First-principles data

cubic O3Y2 (Ia-3, cubic), (Si_{Y}–O_{i}) defect complex; HSE06 hybrid DFT (remark: shallow levels aren't counted); min. stable charge state: -3 e
alpha-quartz SiO2 (P3221), Al on Si's site next to Zr on Si's site; HSE06 hybrid DFT (remark: shallow levels aren't counted); min. stable charge state: -1 e
zinc-blende SiGe (F-43m), B on Ge's site next to a vacancy of Ge, an ordered alloy; HSE06 hybrid DFT (remark: B_Ge–v_Ge(-2) can rearrange into a lower defect; shallow levels aren't counted); min. stable charge state: -2 e
HfO4Zr (Pc, monoclinic), (Al_{Hf}–C_{O}) defect complex, an ordered alloy; HSE06 hybrid DFT (remark: shallow levels aren't counted); min. stable charge state: -3 e